{"formula": "NiAl3", "sg": "Pnma", "case": "As substituting for Al (3-fold site), 1 in 24", "xc": "HISS", "density of states within about 0.4 eV of the Fermi energy [states/eV per atom]": 0.211}
{"formula": "Sr-Mg-Y compound SrMg5Y4", "sg": "P4/mmm", "case": "La replacing Y (next to 8 Mg and 6 Y), on 1 of 16 sublattice sites", "xc": "r2SCAN+SOC", "density of states within about 0.4 eV of the Fermi energy [states/eV per atom]": 0.936}